Task: estimate the PBEsol on r²SCAN geometries result for Y on Mo's site in amorphous MoN (mean over sites) (remark: not checked against measurements; a learned potential made the glass; the glass settled further at some sites; only 2 sites gave a value; sites were chosen for an easy hop of the host's atom).
Answer: attractive interaction energy with a neighbouring Mo vacancy (negative if repulsive) 1.49 eV and Ea(vacancy hop) − Ea(Mo self-hop), from barrier difference minus vacancy binding -2.39 eV